Calculated properties

Task: estimate the r2SCAN result for RhV₂Nb₃ (space group Cmmm).
Answer: E_f -0.2 eV atom⁻¹

Task: estimate the r2SCAN+rVV10 result for AgK₄Cl₆ (space group P4/mnc).
Answer: Ag–Cl nearest-neighbor distance 2.41 Å and K–Cl nearest-neighbor distance 3.11 Å